Calculated properties

Calculations on tetragonal CdIn2SnP4 (I-42m) with r2SCAN yield a density of 4.73 g/cm³, an energy above competing phases of 1 meV/atom and a cohesive energy of 3.11 eV/atom.

Calculations on monoclinic Sc4TaN5 (C2/m) with r2SCAN yield a density of 6.46 g/cm³, an energy above competing phases of 23 meV/atom, a cohesive energy of 6.84 eV/atom and a states at Fermi level of 0.20 per eV per atom.

Calculations on tetragonal Li4Mg2AlSi (P-4m2) with r2SCAN yield a density of 1.59 g/cm³, an energy above competing phases of 37 meV/atom, a cohesive energy of 2.42 eV/atom and a states at Fermi level of 0.16 per eV per atom.

Calculations on CrB2 (P63/mmc) with r2SCAN yield a density of 5.07 g/cm³, an energy above competing phases of 173 meV/atom, a cohesive energy of 5.47 eV/atom and a states at Fermi level of 0.16 per eV per atom. Experimentally, CrB2 (P6/mmm) has a density of 5.22 g/cm³ (pycnometry).